First-principles data

At the HSE level, the point defect Al_Ti in titanium monosulfide (space group #187) (on 1 of 18 sublattice sites) shows an electronic density of states near the Fermi level (within about 0.4 eV) of 0.170 states/eV per atom. At the r²SCAN level, NpCo2 (space group #227) (remark: doubtful) shows an electronic density of states near the Fermi level (within about 0.4 eV) of 1.617 states/eV per atom, a near-EF spin polarization of 60.70 % and a highest spin moment of any atom of 3.573 μB. Experimentally, it has an ordered moment of 0.5 μB (cubic Laves phase (MgCu2 type), for Np, neutron diffraction or Mössbauer). At the GGA-PBEsol level, PtZnAg7 (space group #44) shows an electronic density of states near the Fermi level (within about 0.4 eV) of 0.249 states/eV per atom and an energy of mixing ΔE_mix (reference states: PtZn8 and PtAg8, both in space group I4/mmm) of -19.67 meV per atom. At the v2-sregTM level, the neutral point defect Vac_Ta in TaNb3V2C3 (space group #156) (cell size N_atoms = 36) shows an electronic density of states near the Fermi level (within about 0.4 eV) of 0.592 states/eV per atom. At the HSE level, the point defect Zn_In (site 1 of 6) in In6N3PAs2 (space group #156) (on 1 of 18 sublattice sites) shows an electronic density of states near the Fermi level (within about 0.4 eV) of 0.116 states/eV per atom. At the r²SCAN level, B substituting for N (next to 6 Ta) in Ta2NbCN2 (space group P3m1) (1 in 8) shows an electronic density of states near the Fermi level (within about 0.4 eV) of 0.496 states/eV per atom. According to BEEF-vdW, TiCoNiZn (space group I-4m2) has an electronic density of states near the Fermi level (within about 0.4 eV) of 0.652 states/eV per atom. At the r²SCAN level, BaSi2 (space group P6/mmm) shows an electronic density of states near the Fermi level (within about 0.4 eV) of 0.503 states/eV per atom. At the HISS level, the point defect Cd_Fe in Co2FeSi (space group #225) (on 1 of 8 sublattice sites) shows an electronic density of states near the Fermi level (within about 0.4 eV) of 0.144 states/eV per atom, a near-EF spin polarization of 48.74 %, a net spin magnetization integrated over the cell of 42 μB and a highest spin moment of any atom of 3.328 μB. According to HSE, the neutral point defect Sn_Mg in Mg3RuRh2Sn3 (space group #189) (cell size N_atoms = 27) has an electronic density of states near the Fermi level (within about 0.4 eV) of 0.327 states/eV per atom. At the r²SCAN level, Pt substituting for Cu in B2 PdCu (space group Pm-3m) (3.12% Pt) (remark: doubtful) shows an electronic density of states near the Fermi level (within about 0.4 eV) of 1.014 states/eV per atom. According to HSE, IrSn2 (space group #225) has an electronic density of states near the Fermi level (within about 0.4 eV) of 0.346 states/eV per atom.